Q: What does PET-OMat-S (machine-learned potential) give for CrPt5 intermetallic (Pm, monoclinic) (-1.2% uniaxial strain along [010])?
A: The cell volume per atom is 15.2 Å³ per atom.